Calculations on Y6BiSe5 (C2/m) with r2SCAN+SOC (remark: doubtful: it includes the strain energy of another functional's geometry) yield a formation energy of -1.9 eV atom⁻¹.
Calculations on Pt at the Si position in hexagonal CrSi<sub>2</sub> (1 in 18) with DFT (PBEsol) (remark: doubtful: the moment doesn't fit the electron count, so bands are partly filled on this k-mesh) yield a total spin moment m<sub>s</sub> of the cell of 1.463 Bohr magnetons and a largest local magnetic moment (spin contribution) of 0.196 Bohr magnetons.
With r2SCAN meta-GGA, we obtain for Ba<sub>3</sub>Ir<sub>4</sub>Ge<sub>4</sub> (I-42m) a density of electronic states g(E) within roughly 0.4 eV on either side of the Fermi level of 0.508 states/eV per atom.
With r2SCAN meta-GGA, we obtain for a La<sub>2</sub>Al<sub>2</sub>Ge(100) slab (Cmcm) (4.1 Å film) (remark: doubtful: the cells may differ in a second way, such as a distortion that only some of them made, so their differences needn't come from the stated change) a separation of the film's two opposite outermost atomic planes of 2.699 Å.